Within r²SCAN, Mn segregant at the N-terminated Mo(110)/TiN(111) coincidence interface (one impurity atom per 0.98 nm², near-coincidence match of 14:13 surface cells, in-plane rotation 0.8°, misfit accommodated by straining TiN 0.2% and -2.7%) (remark: not checked against measurements; an idealized interface, with no sites tried inside the TiN; the fracture surfaces are metastable) is found to have a free-surface segregation energy from a substitutional site in bulk Mo (negative if bound) (solute on the Mo fracture surface) of -0.96 eV.
Within r²SCAN+rVV10, F-doped Mo(110)/bilayer graphene coincidence interface (one solute atom per 1.12 nm², matched at 16:22 surface cells, rotated by 6.2°, graphene strained by -0.1% and -2.6%) (remark: not checked against measurements; an idealized interface, with no sites tried inside the graphene) is found to have a free-surface segregation energy from a substitutional site in bulk Mo (negative if bound) (solute on the graphene fracture surface) of -2.20 eV.
Br at the Σ5 (210)[001] symmetric tilt grain boundary in bcc Mo (one solute atom per 0.89 nm²) was studied in r²SCAN (remark: not checked against measurements), where its free-surface segregation energy from a substitutional site in bulk Mo (negative if bound) (solute at its most stable site on either fracture surface) equals -6.91 eV.